First-principles data

Q: What does HSE06 give for Pb3STeSe (space group C2/m, No. 12) (-2.4% (100) biaxial strain)?
A: The calculated minimum direct band gap is 0.833 eV, the mh* (harmonic average over directions) is 0.130 m₀, the strain energy Es is 7.504 meV atom⁻¹ and the mean in-plane stress (negative in compression) is -1.707 GPa.